1. Y2CoMnO6 (R-3, rhombohedral): r2SCAN (remark: doubtful: the run may have ended in a false, metastable or unconverged electronic or spin state) net magnetization 0.00 μB/atom
2. Ta2CrFe (P4_2/mmc, tetragonal): v2-sregTM net magnetization 0.05 μB/atom